Calculated properties

1. Mn3Ga, (10-10) surface slab, approximately 9 Å thick: r2SCAN (remark: not the ground state) net magnetic moment 1.91 μB/atom
2. NiGeO3 (R-3), (11-20)-oriented surface, slab thickness = 4.9 Å: HSE06 net magnetic moment 0.40 μB/atom
3. MnFe2Ni3 (P4/nmm), (100)-oriented surface, slab thickness = 5.2 Å: r2SCAN net magnetic moment 2.07 μB/atom
4. SrMnF6 (R-3m), (11-20)-oriented surface, slab thickness = 3.6 Å: PBEsol net magnetic moment 0.38 μB/atom
5. LiErS2 (R-3m), (11-20)-oriented surface, slab thickness = 3.9 Å: HSE06 net magnetic moment 0.75 μB/atom
6. FeCo3Ge (Cmcm), (001)-oriented surface, slab thickness = 7.9 Å: r2SCAN net magnetic moment 1.60 μB/atom
7. Rh6CoPt2 (C2/m), (100)-oriented surface, slab thickness = 10.8 Å: PBEsol net magnetic moment 0.35 μB/atom
8. Ca2CuAgCoO2S2 (I-4m2): LDA net magnetic moment 0.19 μB/atom